Calculations on cubic barium fluoride (started as fluorite) with BLYP yield a theoretical VBM–CBM gap of 6.66 eV. Measurements on BaF2 (Fm-3m) find a band gap of 10.59 eV (fluorite, low temperature).
With SCAN+rVV10, we obtain for inverse Heusler CoFe₂Si (F4̄3m) (-0.75% biaxial strain in the (001) plane) a theoretical VBM–CBM gap of 0.00 eV.
Calculations on WLu₂Y₄O₁₂ (P1̄) with HSE06 yield a theoretical VBM–CBM gap of 4.49 eV.
With HSE06, we obtain for TiZrHf₂O₈ (Imm2) a theoretical VBM–CBM gap of 4.23 eV.
With vdW-DF, we obtain for RhAsSe (P213) (+0.75% biaxial strain in the (111) plane) a theoretical VBM–CBM gap of 0.82 eV.
With r2SCAN+D3(BJ), we obtain for HgI2 (Cmc21) a theoretical VBM–CBM gap of 2.22 eV. In the lab, it shows a band gap of 2.39 eV (β).
Calculations on Cu₂Ni₃Y (P6/mmm) (-0.75% biaxial strain in the (0001) plane) with HSE06 yield a theoretical VBM–CBM gap of 0.00 eV.
Calculations on Ni₄Se₃O (I4̄2m) with HISS (remark: doubtful) yield a theoretical VBM–CBM gap of 1.41 eV.
Calculations on AuLa₂CaSr (P4/mmm) with HSE06 yield a theoretical VBM–CBM gap of 0.00 eV.
Calculations on In₂CuAgTe₄ (I4̄) with HSE06 yield a theoretical VBM–CBM gap of 0.93 eV.
Calculations on SnCu₂Te₃ (Imm2) (+1% biaxial strain in the (010) plane) with HSE12s (remark: doubtful) yield a theoretical VBM–CBM gap of 0.32 eV.
Calculations on BaZnAg2Ga (I4mm) with r2SCAN+D3(BJ) yield a theoretical VBM–CBM gap of 0.00 eV.